Hf3Co3Ge2Si (space group P-6)
functional: RPBE
remark: doubtful: it includes the strain energy of another functional's geometry
enthalpy of formation: -0.62 eV per atom

GeSb2STe3 (space group R3m), 2D slab, 1 monolayer
functional: LDA+SOC
remark: doubtful: it includes the strain energy of another functional's geometry
enthalpy of formation: -0.10 eV per atom

Cd2PCl (space group P3m1)
functional: PBE+D3(BJ)
enthalpy of formation: -0.34 eV per atom

scandium gallium aluminum oxide (ScGaAl2O6) (space group R3)
functional: MACE-MPA-0 (machine-learned potential)
enthalpy of formation: -2.96 eV per atom